Calculated properties

[r2SCAN+rVV10//rev-vdW-DF2] OH adsorbed on Si-terminated Mo3Si(110) precovered with 17.7 Si per nm², 1.35 nm² cell (remark: the same calculation in rev-vdW-DF2 missed its lab check on clean surfaces; the search may have missed a lower arrangement of the layer): formation energy with H2O(g) and H2(g) as reference states = -1.29 eV, adsorption energy penalty vs. the clean surface (positive = weaker binding) = -0.46 eV
[r2SCAN+rVV10] pristine Ir(111) surface, reaction CCTBA → CO* + C11H10Co2O5* (dissociative adsorption), slab model with a 1.02 nm² lateral cell: zero-point vibrational energy (ZPVE) correction to the adsorption energy of the reactant before it reacts = 0.00 eV, ΔZPE of reaction (separated reactants → product) = -0.08 eV
[transition-state theory on HSE06//r2SCAN+rVV10] single Mg adatom on Si(100)-(2×1), with one OH and one H on each dimer, and every OH on the same side of the row (remark: the same calculation in r2SCAN+rVV10 missed its lab check on barriers; the adatom is only metastable, as it can react with the surface; the prefactor is assumed, and may be tenfold off): hopping rate per path in the second easiest direction at 25 °C = 3.1e+07 s⁻¹, hopping rate per path in the second easiest direction at 100 °C = 4.5e+08 s⁻¹, hopping rate per path in the second easiest direction at 250 °C = 1e+10 s⁻¹, hopping rate per path in the second easiest direction at 400 °C = 6.3e+10 s⁻¹
[LDA] Hf0.5Zr0.5O2:(La,Mo) in the polar Pca2₁ phase, on 12.5% and 6.25% of cation sites respectively, zero stress, one Hf13Zr13La4Mo2O64 SQS supercell, coherent switching path through the t-phase (remark: not checked against measurements; probably an upper bound): activation barrier for ferroelectric switching = 13.2 meV per formula unit
[r2SCAN+rVV10] wurtzite AlN with 16.7% Ga and 16.7% Y on the cation sublattice, unstressed, one Al32Ga8Y8N48 SQS, uniform polarity inversion across the flat-layer hexagonal state (remark: not checked against measurements): activation barrier for ferroelectric switching = 261.8 meV per formula unit, ΔE(reversed − initial), same dopant site occupancy = 1.7 meV per formula unit
[optB88-vdW//rev-vdW-DF2] surface reaction Si3H8* → SiH3SiHSiH3* + H* over CoSi(100) (Co/Si termination) at an iPr-dad coverage of 0.6 per nm², 1.56 nm² cell, iPr-dad: 1,4-diisopropyl-1,4-diazabutadiene (remark: the same calculation in rev-vdW-DF2 missed its lab check on clean surfaces' barriers; the clean surface's value is doubtful; the clean surface's cell may differ in width): coverage-induced shift of the transition-state energy from its clean-surface value, both relative to the gas phase = -0.07 eV
[HSE06] ordered Ga0.125Al0.875N (Cm), Nb substitutional on Al, alloy with ordered site occupancy, 4b crystallographic site with 4 adjacent nitrogen atoms, 1.89 Å away on average: highest stable charge state = 2 e
[HSE06 on r2SCAN geometries] amorphous form of In2O3, O atom (bonded to 4 In; 2.75 Å from the defect) at interstitial H (charge -1; as a hydroxyl; nearest metals In at 2.3 Å, In at 2.6 Å, In at 2.7 Å, In at 2.9 Å and In at 3.0 Å) (remark: such values missed their lab check; a learned potential made the glass; metals trap two of the electrons, and in HSE06 such forms are almost never as stable as charge +1; includes a lasting rearrangement of the glass): ¹⁷O QCC (C_Q) = -2.16 MHz
[HSE06] O vacancy with added H and F near the interface of monoclinic HfO2(001) on amorphous SiO2, interface 1, 0.2 Å deep in the monoclinic HfO2 (remark: one site in one model; this method missed its lab check): isotropic hyperfine coupling constant A_iso of the 29Si nucleus with the most spin density, charge state +1 = -1394.7 MHz
[HSE06 on r2SCAN geometries] amorphous multicomponent oxide with In, Ga and Zn cations in a mole ratio of 3:1:2, O atom (bonded to 1 In and 2 Ga; 2.68 Å from the defect) at an O vacancy with one H 2.8 Å away (charge -1; as H on metal; the missing O was bonded to 2 In, 1 Ga and 1 Zn; the metals nearest to the vacant site are In at 1.5 Å, In at 2.1 Å, Zn at 2.2 Å, Ga at 2.2 Å and Ga at 3.4 Å) (remark: such values missed their lab check; a learned potential made the glass; metals trap two of the electrons, and in HSE06 such forms are almost never as stable as charge +1): ¹⁷O QCC (C_Q) = 5.45 MHz
[LAK on r2SCAN geometries] amorphous Ga-Zn oxide (Ga:Zn = 5:1), O atom (bonded to 3 Ga; 3.90 Å from the defect) at an O vacancy (charge 0; the missing O was bonded to 3 Ga; nearest metals Ga at 1.6 Å, Ga at 1.7 Å, Ga at 2.3 Å, Ga at 3.2 Å and Ga at 3.3 Å) (remark: such values missed their lab check; a learned potential made the glass; includes a lasting rearrangement of the glass): ¹⁷O QCC (C_Q) = 5.51 MHz
[r2SCAN+rVV10] perovskite BaTiO3 with 1 Mg for Ti and 1 O vacancy in 8 formula units, lowest arrangement found, stress-free, space group Cm, pseudocubic axes a ≤ b ≤ c (remark: not checked against measurements): cell parameter a = 3.988 Å, unit-cell dimension b = 3.988 Å, lattice constant c = 4.053 Å, cell volume per formula unit = 64.46 Å3, average cation–anion–cation bond angle between linked octahedra = 172.5 °, largest deviation of α, β or γ from 90° = 0.1 °
[HSE06 ΔSCF on r2SCAN+rVV10 geometries] hydroxylated monoclinic HfO2(-111), with 2.3 terminal OH and 2.3 bridging OH per nm², C atom (in C3H9Si; bonded to 3 H and Si; one of 3 alike) of reacted SiMe3F (split into C3H9Si (on O) and F (on Hf)), coverage 0.76 per nm² (remark: not checked against measurements; other products may be lower): core-level C 1s binding-energy shift (relative to C bonded to 3 H and Si in gaseous SiMe3F) = -0.31 eV
[r2SCAN on HSE06 geometries] ordered Hf0.5Zr0.5O2 (Pc), C substitutional on O next to a Ta substitutional on Hf, polar orthorhombic phase, Hf and Zr in alternate (001) planes, charge 0, spin 1/2, on the O site with 2 Hf and 1 Zr at a mean 2.11 Å, about C1 symmetry, nucleus: Zr with 6 O at 2.04 to 2.30 Å and 1 C at 2.26 Å, 2.26 Å from the atom with the most spin (remark: hardly checked against measurements for such a metal; this charge is never the stable one; the isotropic part lacks core polarization; in a test radical the isotropic part was over 25% off the all-electron value): ⁹¹Zr anisotropic hyperfine coupling constant b (A∥ = a + 2b) = -1.40 MHz
[r2SCAN+rVV10] (2×1)-reconstructed Si(001) slab with the remaining surface sites capped by H atoms, reaction Ge2H5* + H* → GeH2* + GeH4(g) (elimination from an adsorbed fragment; the group's GeH3 leaves with the other site's H, and its Ge atom bonds to that site) at the two atoms of one dimer (Ge-Ge2H5 and Ge-H), simulation box cross-sectional area: 2.36 nm2 (remark: other bonds change too): zero-point energy correction to ΔE, products separated = -0.08 eV
[r2SCAN with a full core hole] amorphous multicomponent oxide with In, Ga and Zn cations in a mole ratio of 2:1:2, O atom (neighbours Ga at 1.81 Å (which has 4 O), Zn at 2.01 Å (3 O), In at 2.43 Å (6 O), In at 2.51 Å (6 O); 3.15 Å from the defect) at an O vacancy (charge 0; the missing O was bonded to 3 In and 1 Zn; nearest metals In at 1.7 Å, Zn at 1.8 Å, In at 2.1 Å, In at 2.6 Å and Zn at 3.5 Å), 1 eV line broadening, absolute energy scale set by the measured peak of ZnO (remark: not checked against measurements; a learned potential made the glass): cross section at the 1st of 2 maxima in the O K-edge NEXAFS spectrum = 1.06 Mb, O K-edge absorption cross section at the 2nd of 2 peaks = 0.67 Mb
[PBEsol ΔSCF on HSE06 geometries] Al2O3/Al0.25Ga0.75N(0001) stack, O atom (bonded to 2 Al at 1.82 to 1.86 Å and 1 Ga at 2.06 Å; 2.8 Å from the defect's centre; 0.8 Å into the amorphous Al2O3 from the interface at the Ga face (0001) of Al0.25Ga0.75N) at an N vacancy with added F (charge 0; 0.6 Å into the Al0.25Ga0.75N from the interface at the Ga face (0001) of Al0.25Ga0.75N) in a stack (remark: atoms' shifts narrowly missed their lab check; one small model of the interface; the glass has partly ordered): XPS binding-energy shift of O 1s from the same atom's defect-free value = -0.38 eV, contribution of initial-state effects to the oxygen 1s XPS shift compared with the same atom without the defect = -0.14 eV, final-state term of ΔEB(O 1s) relative to the same atom in the defect-free model = -0.24 eV
[RPBE on r2SCAN geometries] Al3Nb (I4/mmm), K substitutional on Al, lowest-energy inequivalent site, rich limits bounded by the elemental phases or spontaneous vacancy formation, competing compounds not considered (remark: not checked against measurements): heat of solution of bulk potassium at the Nb-rich limit = 4.91 eV, heat of solution of bulk potassium at the Al-rich limit = 5.47 eV
[ωB97X-D3(BJ)] transition structure for gas-phase silyl-group transfer between VOCl3 and SiHCl3 to form VO(SiCl3)Cl2 and HCl, via the spin-singlet route: length of the developing hydrogen–chlorine bond = 1.43 Å, Mayer bond order of the incipient H···Cl bond = 0.56
[PBEsol ΔSCF on r2SCAN+rVV10 geometries] α-cristobalite SiO2(101) with 4.9 single silanols per nm², C atom (in C6H15HfO3; bonded to H, O and 2 C; one of 2 alike) of the adsorbed product of the step O-Hf(OiPr)3* + H2O → O-Hf(OH)(OiPr)2* + iPrOH (earlier: Hf(OiPr)4 monomer binds at O-H and loses OiPr as iPrOH), coverage 0.61 per nm² (remark: not checked against measurements; the product may have lower forms): core-level C 1s binding-energy shift (relative to C bonded to H, O and 2 C in gaseous Hf(OiPr)4) = 0.19 eV
[HSE06] alpha-Al2O3 (R-3c), Ge on Al's site next to a vacancy of O, net spin 1 μB at charge 0 and 0 μB at charge -1 (remark: such values missed their lab check): emission bandwidth at 0 K for hole capture by a center of charge -1 = 0.69 eV
[DD-PBE0 on HSE06 geometries] 4H-SiC (P63mc), Sc on Si's site next to Ti on Si's site, 4H polytype, charge 0, spin 1/2, on the quasi-cubic site of Si and the quasi-cubic site of Si, about C1 symmetry, nucleus: C with 4 Si at 1.90 to 1.93 Å, 3.19 Å from the atom with the most spin: isotropic ¹³C hyperfine coupling constant = 4.07 MHz, anisotropic ¹³C HFC A_aniso (A∥ = A_iso + 2A_aniso) = 3.50 MHz, Voronoi spin population of the atom = 0.030 electrons
[r2SCAN] GaN, Fe substitutional on Ga next to a Li substitutional on Ga, charge -2, Cs symmetry, atom: the defect's Li, with 4 N as neighbours: Einstein frequency along the stiffest axis (all other atoms fixed) = 481 1/cm, second-highest vibrational wavenumber from the single-atom partial Hessian (all other atoms frozen) = 465 1/cm, Einstein wavenumber along the softest principal axis (all other atoms fixed) = 449 1/cm
[HSE06-D3(BJ)//r2SCAN+rVV10] β-Si3N4(10-10) with 4.5 NH2 and 4.5 NH per nm², etch step (*N)2SiF2 + HCl(g) → (*N)SiClF2 + *NH (HCl breaking the Si-N back bond; once the site has reacted with 1 HF), 1.32 nm² cell (remark: not checked against measurements; a proton is already shared or passed in the adsorbed state): adsorption energy E_ads before reaction (negative = exothermic) = -1.29 eV
[r2SCAN] AsGa (F-43m), lithium interstitial at the As-core Lomer edge dislocation, Burgers vector 1/2⟨110⟩, line along ⟨110⟩, glide plane (001), core structure: 5/7 ring, one defect per 16.0 Å of line (remark: the crystal between the cell's cores is strongly sheared): distance between Li and its closest neighboring atom at the core, charge +1 = 2.46 Å, Löwdin Q(Li), core site, charge state +1 = 0.75 e, lowest-energy site to core center distance (q = +1) = 8.6 Å, excess Voronoi volume, in the undecorated dislocation core, of the lowest-energy site for defect charge +1 = 2.3 %
[PBEsol ΔSCF on r2SCAN geometries] InP, P on the In site next to P on the In site, charge +2, atom: In with 4 P at 2.53 to 2.65 Å, 4.1 Å from the defect (remark: such values missed their lab check, which had only other elements; one k-point can split like atoms by about 0.3 eV): In 3d XPS chemical shift relative to the defect-free host = 0.65 eV
[PBE0-D3(BJ)/SMD//B3LYP-D4] the aqueous oxidation of the Si-Si bond of SiH(SiH3)F-SiH3 (a cluster model of silicon) by H2O2 with HCl, 3 further explicit waters, etchant at 1 mol/L, its parts already together, multistep oxidation (remark: this method missed its lab check; in ωB97M-V/SMD it lies below a neighboring minimum, so is no barrier from that side): activation free energy ΔG‡ from the isolated reactants to TS1 at 25 °C (H transfer with formation of the Si-O bond) = 57.5 kJ/mol
[r2SCAN] monoclinic O2Zr, Ca substitutional on Zr next to a Nb substitutional on Zr, charge state -1 (remark: such values missed their lab check): defect-induced change in the 1s binding energy of one oxygen atom 0.6 Å from the center of the defect (initial-state model, relative to the perfect crystal) = 0.11 eV, oxygen 1s initial-state core-level shift (CLS) in binding energy with respect to the pristine crystal, for the one atom with the lower value among 2 inequivalent types 2.4 Å from the center of the defect = -0.60 eV, initial-state O 1s core-level shift (CLS, binding-energy scale) from pristine bulk for one atom in the shell 2.4 Å from the defect center, higher in value of the shell's 2 site classes = 0.12 eV, defect-induced change in the 1s binding energy of one oxygen atom 2.6 Å from the center of the defect (initial-state model, relative to the perfect crystal) = -0.65 eV, oxygen 1s initial-state core-level shift (CLS) in binding energy with respect to the pristine crystal, for the one atom with the lower value among 2 inequivalent types 2.9 Å from the center of the defect = -0.07 eV, initial-state O 1s core-level shift (CLS, binding-energy scale) from pristine bulk for one atom in the shell 2.9 Å from the defect center, higher in value of the shell's 2 site classes = 0.43 eV
[r2SCAN] F-43m phase of BAs with C-for-B substitution at 6.25% of the B positions (doping level 2.3×10²¹ cm⁻³), regularly spaced neutral dopants, constrained to the pristine r2SCAN cell (remark: not checked against measurements): (EF − E_CBM)_SOC − (EF − E_CBM)_noSOC for the rigid-band pristine host with the same number of electrons = 0.000 eV
[HSE06 (relaxed in HSE06) + transition-state theory with r2SCAN prefactors] vacancy-trapped H atom on an O site in amorphous In–Ga–Sn–Zn–O, In:Ga:Sn:Zn = 2:1:1:2, averaged across sites (remark: a learned potential made the glass; not checked against measurements): log10 of the hop rate (s⁻¹) for the lowest-barrier H jump between metal atoms, charge state +1, 100 °C = -6.4, log10 of the hop rate (s⁻¹) for the lowest-barrier H jump between metal atoms, charge state +1, 250 °C = -0.6, log10 of the hop rate (s⁻¹) for the lowest-barrier H jump between metal atoms, charge state +1, 400 °C = 2.6
[r2SCAN+rVV10] clean Si0.75Ge0.25(001)-2×1, band of the wag of AsH2 bonded to Si (one mode per cell) at the reacting site after the step AsH3(g) → AsH2* + H* (at the two atoms of one dimer (bare Si and bare Si)), 2.4 nm² cell (remark: not checked against measurements; the product may have lower forms): IR intensity per cell from the dynamic dipole normal to the surface = 4.1 km/mol
[r2SCAN] indium zinc oxide (amorphous, 1 In per 5 Zn), O atom (bonded to 4 Zn; 3.74 Å from the defect) at interstitial H (charge +1; as a hydroxyl; nearest metals Zn at 2.3 Å, Zn at 2.4 Å, Zn at 2.5 Å, Zn at 2.6 Å and Zn at 3.1 Å) (remark: such values missed their lab check; a learned potential made the glass): ¹⁷O QCC (C_Q) = -3.44 MHz, asymmetry parameter of the nuclear quadrupole interaction = 0.72